Computed values

CsCl-type BaO [Pm-3m]
functional: revTPSS
formation energy: -2.35 eV/atom
experimental value: BaO (Fm-3m): formation enthalpy = -559 kJ/mol (298 K)

Sc2NiC4 [Ibam]
functional: DFT-r2SCAN
formation energy: -0.43 eV/atom

WMoS2Te2 [R3m]
functional: r²SCAN+D3(BJ)
formation energy: -0.53 eV/atom

SrTiH4 [R-3m]
functional: MACE-MPA-0 (machine-learned potential)
formation energy: -0.38 eV/atom

SnSiP2 [I-42d]
functional: DFT (LDA)
remark: doubtful: it includes the strain energy of another functional's geometry
formation energy: 0.03 eV/atom

Ti2BiSb3 [Fmm2]
functional: MACE-MPA-0 (machine-learned potential)
formation energy: -0.32 eV/atom

wolframite-type ScTaO4
functional: optPBE-vdW
remark: doubtful: it includes the strain energy of another functional's geometry
formation energy: -3.44 eV/atom

WV2CrN4 [Cmmm]
functional: optPBE-vdW
formation energy: -0.66 eV/atom

Ru3Co2Al5 [R-3m]
functional: MACE-MPA-0 (machine-learned potential)
formation energy: -0.65 eV/atom

Mg2ZrPbO6 [R3]
functional: DFT-PBEsol
formation energy: -2.45 eV/atom

AlIn3S4 [C2/m], Cm order with 50% unlike pairs
functional: DFT-PBEsol
formation energy: -0.62 eV/atom

Mg2SiGeP2As2 [P1], ordered P1 structure with 58% unlike-atom pairs
functional: MS1
remark: doubtful: it includes the strain energy of another functional's geometry
formation energy: -0.39 eV/atom

Li2Ta2Se3S [P3m1]
functional: DFT-HSE06
formation energy: -1.22 eV/atom

TaCrNb2C4 [C2/m]
functional: MACE-MPA-0 (machine-learned potential)
formation energy: -0.39 eV/atom

C8H7NO2 [P2_1]
functional: HSE06+D3(BJ)
remark: doubtful: it includes the strain energy of another functional's geometry
formation energy: -0.24 eV/atom

Ti2Au2C [R-3m]
functional: RPA@r²SCAN
formation energy: -0.55 eV/atom